Calculated properties

We ran transition-state theory on optB88-vdW//r2SCAN+rVV10 on the reaction Ru(CO)3(tmm·H)* + H2 → RuH(CO)3* + tmm·H2 on amorphous SiO₂ surface with 4.1 OH groups per nm² after Ru(tmm)(CO)₃ reacts with O-H* to form O-Ru(CO)₃(tmm·H)* (1.45 nm² surface unit cell, gas-phase pressure of 10 Pa) (remark: not checked against measurements; one patch of a glass that a learned potential made; the slab has a lower form) and found that its log10 of the net rate per site in s⁻¹, ignoring competing reactions (150 °C) is -10.5, its log10 of the net rate per site in s⁻¹, ignoring competing reactions (250 °C) is -7.8, its log10 of the net rate per site in s⁻¹, ignoring competing reactions (350 °C) is -6.0 and its log10 of the net rate per site in s⁻¹, ignoring competing reactions (450 °C) is -4.7.